First-principles data

According to PBE0-D3(BJ)/SMD//B3LYP-D4, the aqueous oxidation of the In-As bond of In(OH)2(H2O)-AsH2 (a cluster model of InAs) by Br2 (3 further explicit waters, etchant at 1 mol/L, multistep oxidation) (remark: this method missed its lab check; the change with temperature is unreliable; another path, with a much lower barrier, may be taken instead; rough, as its top isn't a saddle; the metal has fewer neighbors than in many solids, so may react far more easily than its film; the metal may hold too few waters; ωB97M-V's barriers on metals are below measured ones) has a log10 of the Eyring rate per bond in s⁻¹ (80 °C, 1 mol/L of etchant) of 9.9.